{"compound": "indium gallium oxide (amorphous, 2 In per 1 Ga)", "system": "O atom (neighbours Ga at 1.91 Å (which has 4 O), In at 2.12 Å (5 O), In at 2.21 Å (5 O), In at 2.31 Å (6 O); 2.32 Å from the defect) at an O vacancy (charge 0; the missing O was bonded to 4 In; nearest metals In at 1.7 Å, In at 1.9 Å, In at 2.3 Å, In at 2.4 Å and Ga at 3.5 Å)", "method": "DFT-r2SCAN", "remark": "such values missed their lab check; a learned potential made the glass; it may ionize in a larger cell", "¹⁷O quadrupole coupling C_Q (eQV_zz/h) [MHz]": 2.53, "asymmetry parameter η of the electric field gradient tensor": 0.26}
{"compound": "shorted capacitor of monoclinic (P21/c) ZrO2 (001) between RuAl(110) electrodes", "system": "8 cation planes thick, clamped to the polar phase's lattice, twofold axis a along the polar phase's long axis, CsCl-type RuAl strained to fit the film, abrupt single-domain model", "method": "PBEsol with a finer k-mesh on r²SCAN+rVV10 geometries", "remark": "the same calculation in HSE06 missed its lab check", "average electron Schottky barrier of the top and bottom interfaces [eV]": 0.90, "mean Schottky barrier for holes at the two interfaces [eV]": 2.73}
{"compound": "Sb atom on the Si dangling-bond site, back-bonded to two Si and one O, near the Al2O3/Si(001) interface", "system": "bottom interface Si(001)/Al2O3, no. 2, 0.6 Å on the Si side", "method": "DFT-HSE06", "remark": "one site in one model; this method missed its lab check", "Fermi-contact term A_iso for Sb-121, atom of highest spin density, q = -1 [MHz]": -75.6}
{"compound": "InP", "space_group": "F-43m, no. 216", "system": "Ga on In's site at the P core of the 90° Shockley partial, Burgers vector 1/6⟨112⟩, line along ⟨110⟩, glide plane (111), core structure: glide set, with the double-period reconstruction, one defect per 16.7 Å of line", "method": "HSE06 on r²SCAN geometries", "remark": "not checked against measurements", "thermodynamically stable defect charge state at the core, midgap Fermi level [e]": 0.00, "ground-state charge of the defect in bulk material away from the dislocation, EF at the middle of the band gap [e]": 0.00}
{"compound": "reactant-side complex (gas-phase protolysis, Hf(OH)3I + H2O → Hf(OH)4 + HI)", "system": "singlet state", "method": "r²SCAN-D4//ωB97X-D3(BJ)", "remark": "not checked against measurements", "H − H(separated reactants) at 298 K [kJ mol⁻¹]": -60.9}
{"compound": "In-Ga-Zn oxide (amorphous, 2:1:1 metal atomic ratio)", "system": "O atom (bonded to 3 In; to 4 In without the defect; 2.36 Å from the defect) at an O vacancy holding one H (charge +1; as H on metal; the missing O was bonded to 3 In; nearest metals In at 1.9 Å, In at 2.1 Å, In at 2.3 Å, In at 3.1 Å and Ga at 3.3 Å)", "method": "DFT-r2SCAN", "remark": "such values missed their lab check; a learned potential made the glass", "¹⁷O quadrupole coupling C_Q (eQV_zz/h) [MHz]": 5.70, "asymmetry parameter η of the electric field gradient tensor": 0.24}
{"compound": "gaseous HfCl3(StBu)", "system": "name: (tert-butanethiolato)trichlorohafnium", "method": "binary-encounter-Bethe (BEB) theory on G0W0 levels//ωB97X-D3(BJ)", "remark": "not checked against measurements", "Maxwellian EII rate coefficient at kT_e = 2 eV [m³/s]": 6.3e-16, "Maxwellian EII rate coefficient at kT_e = 3 eV [m³/s]": 5.7e-15, "Maxwellian EII rate coefficient at kT_e = 5 eV [m³/s]": 4e-14, "Maxwellian EII rate coefficient at kT_e = 10 eV [m³/s]": 2.1e-13}
{"compound": "AlN", "system": "Os at the Al position, charge -1, spin 1, about C3v symmetry, nucleus: Al with 4 N at 1.88 to 1.90 Å, 5.42 Å from the atom with the most spin, mean of 3 alike", "method": "DFT-HSE06", "remark": "the isotropic part lacks core polarization", "a_iso(²⁷Al) [MHz]": 1.87, "²⁷Al dipolar hyperfine coupling b (A∥ = a_iso + 2b) [MHz]": 0.19}